Computed values

With HISS, we obtain for La on Hf's site next to interstitial H in monoclinic HfO2 in P21/c (net spin 2 μB at charge +2 and 1 μB at charge +1) (remark: the same atoms are lower as another defect; from an extrapolated curve; such values missed their lab check) a structural relaxation energy of the q = +2 state from the atomic positions of the q = +1 state of 1.35 eV and a S_HR in charge state +2, from the geometry of charge state +1 of 44.